compound, symmetry, method, result
La2Se4SrY, #10, r²SCAN+rVV10, zz component of the Sr electric-field-gradient tensor in its principal axis system -0.57 ×10²¹ V/m²; electric field gradient asymmetry η at the strontium nucleus 0.36; Sr NQCC (absolute value) 4.22 MHz; highest pure quadrupole resonance frequency of strontium 0.696 MHz; zz component of the Y electric-field-gradient tensor in its principal axis system 0.32 ×10²¹ V/m²; electric field gradient asymmetry η at the yttrium nucleus 0.42
Y2Pt3GaSn4, P-4m2, r2SCAN, zz component of the Y electric-field-gradient tensor in its principal axis system 4.69 ×10²¹ V/m²; electric field gradient asymmetry η at the yttrium nucleus 0.04; zz component of the Ga electric-field-gradient tensor in its principal axis system -5.56 ×10²¹ V/m²; electric field gradient asymmetry η at the gallium nucleus 0.00; Ga NQCC (absolute value) 23.0 MHz; highest pure quadrupole resonance frequency of gallium 11.5 MHz
KAgTcBr6, P-31c, r²SCAN+rVV10, zz component of the Tc electric-field-gradient tensor in its principal axis system -0.20 ×10²¹ V/m²; electric field gradient asymmetry η at the technetium nucleus 0.01; Tc NQCC (absolute value) 0.636 MHz; highest pure quadrupole resonance frequency of technetium 0.106 MHz; zz component of the Br electric-field-gradient tensor in its principal axis system 31.5 ×10²¹ V/m²; electric field gradient asymmetry η at the bromine nucleus 0.31
Cl4RaSr, #123, r²SCAN+rVV10, zz component of the Ra electric-field-gradient tensor in its principal axis system -7.82 ×10²¹ V/m²; electric field gradient asymmetry η at the radium nucleus 0.00; zz component of the Sr electric-field-gradient tensor in its principal axis system 1.00 ×10²¹ V/m²; electric field gradient asymmetry η at the strontium nucleus 0.00; Sr NQCC (absolute value) 7.41 MHz; highest pure quadrupole resonance frequency of strontium 1.23 MHz
CuF9K3Pd2, #12, r²SCAN+U, zz component of the Cu electric-field-gradient tensor in its principal axis system 26.9 ×10²¹ V/m²; electric field gradient asymmetry η at the copper nucleus 0.01; Cu NQCC (absolute value) 143 MHz; highest pure quadrupole resonance frequency of copper 71.5 MHz
LaZrSb2, R-3m, r²SCAN+rVV10, zz component of the La electric-field-gradient tensor in its principal axis system 1.84 ×10²¹ V/m²; electric field gradient asymmetry η at the lanthanum nucleus 0.00; La NQCC (absolute value) 9.17 MHz; highest pure quadrupole resonance frequency of lanthanum 1.97 MHz; zz component of the Zr electric-field-gradient tensor in its principal axis system -2.26 ×10²¹ V/m²; electric field gradient asymmetry η at the zirconium nucleus 0.00
CoIrLa8Ni2, #10, r2SCAN, zz component of the Co electric-field-gradient tensor in its principal axis system -5.90 ×10²¹ V/m²; electric field gradient asymmetry η at the cobalt nucleus 0.80; Co NQCC (absolute value) 59.9 MHz; highest pure quadrupole resonance frequency of cobalt 12.0 MHz; zz component of the Ni electric-field-gradient tensor in its principal axis system -7.99 ×10²¹ V/m²; electric field gradient asymmetry η at the nickel nucleus 0.60
Ca3Si, #62, r2SCAN, zz component of the Si electric-field-gradient tensor in its principal axis system -1.41 ×10²¹ V/m²; electric field gradient asymmetry η at the silicon nucleus 0.65
Ca2Pd5Cu2Ag, P4/mbm, r2SCAN, zz component of the Ca electric-field-gradient tensor in its principal axis system -1.37 ×10²¹ V/m²; electric field gradient asymmetry η at the calcium nucleus 0.23; Ca NQCC (absolute value) 1.35 MHz; highest pure quadrupole resonance frequency of calcium 0.287 MHz; zz component of the Cu electric-field-gradient tensor in its principal axis system -6.71 ×10²¹ V/m²; electric field gradient asymmetry η at the copper nucleus 0.31
Sr2YCu2CrO8, P4/mmm, r²SCAN+U, zz component of the Sr electric-field-gradient tensor in its principal axis system -1.05 ×10²¹ V/m²; electric field gradient asymmetry η at the strontium nucleus 0.00; Sr NQCC (absolute value) 7.78 MHz; highest pure quadrupole resonance frequency of strontium 1.30 MHz; zz component of the Y electric-field-gradient tensor in its principal axis system -1.90 ×10²¹ V/m²; electric field gradient asymmetry η at the yttrium nucleus 0.00
NaLi6BiO6, R-3m, r2SCAN, zz component of the O electric-field-gradient tensor in its principal axis system 9.02 ×10²¹ V/m²; electric field gradient asymmetry η at the oxygen nucleus 0.27; O NQCC (absolute value) 5.58 MHz; highest pure quadrupole resonance frequency of oxygen 1.65 MHz
Mn2PtSb6, #162, r2SCAN, zz component of the Mn electric-field-gradient tensor in its principal axis system -1.02 ×10²¹ V/m²; electric field gradient asymmetry η at the manganese nucleus 0.00; Mn NQCC (absolute value) 8.12 MHz; highest pure quadrupole resonance frequency of manganese 2.44 MHz; zz component of the Sb electric-field-gradient tensor in its principal axis system 18.3 ×10²¹ V/m²; electric field gradient asymmetry η at the antimony nucleus 0.79